crystal & system & theory & remark & calculated shift in bandgap energy from the undoped to the doped crystal (host-like band edges) [eV] \\
\hline
Ge (Fd-3m) with V on 0.781% of the Ge sites (3.4×10²⁰ cm⁻³) & periodic array of neutral dopants, at the undoped r2SCAN lattice, no spin-orbit coupling, conduction band edge taken at L & LAK on r2SCAN geometries & the same calculation in HSE06 missed its lab check & 0.074 \\
N-doped Si (Fd-3m, 2.3×10²⁰ cm⁻³, 0.463 at.% substitutional N) & neutral dopants in a periodic supercell, lattice constants fixed at the undoped r2SCAN values, 3m site symmetry, without SOC & TASK on r2SCAN geometries & not checked against measurements; another form is close in energy, and other methods may prefer it; other states lie between the host-like edges & 0.004 \\
bulk ZnO (P63mc) in which hafnium occupies 6.25% of the zinc positions (impurity density 2.6×10²¹ cm⁻³) & neutral dopants in a periodic supercell, lattice constants fixed at the undoped r2SCAN values, 3m site symmetry, without SOC & DFT (r2SCAN) & the same calculation in HSE06 missed its lab check; another form is close in energy, and other methods may prefer it & -0.163 \\
hexagonal ZnO (P63mc) in which Cd substitutes for 1.39% of the Zn (dopant concentration 5.9×10²⁰ cm⁻³) & neutral dopants in a periodic supercell, undoped r2SCAN lattice parameters, without SOC & DFT (r2SCAN) & the same calculation in HSE06 missed its lab check & -0.023 \\